Calculated properties

compound  functional  interface energy [J/m²]
CrB on AlGaAs2(001)  r2SCAN  2.21
HfC on InAs(110)  r2SCAN  0.58
α-Ga₂O₃ (0001) contacted by ZrCu₅  r2SCAN  -1.66
c-BN (110) contacted by PdH  r2SCAN  1.25